C₃H₄N₃ORbS₃ (space group No. 2)
functional: r²SCAN+rVV10
hole mass 2° off the a-axis: 3.2 m₀
hole effective mass at 7° from the c axis: 5.5 m₀

B₂BiHf₃ (space group No. 194)
functional: r2SCAN meta-GGA
reflectivity (450 nm): 46 %
reflectivity (550 nm): 53 %
reflectivity (633 nm): 58 %
reflectivity (650 nm): 59 %

As₂KLiSi (space group No. 12)
functional: HSE06 hybrid DFT
calculated minimum direct energy gap: 0.74 eV
bandgap calculated with spin–orbit coupling (SOC): 0.56 eV

NdPtSb (space group P63mc)
functional: r2SCAN meta-GGA
ħω_p: 2.16 eV
√⟨v_F²⟩: 4.19 ×10⁵ m/s
ρλ: 50.5 ×10⁻¹⁶ Ω m²
minimum plasma frequency: 1.47 eV
highest plasma frequency ωp in any direction: 2.43 eV
ρλ along the most favorable axis: 42.3 ×10⁻¹⁶ Ω m²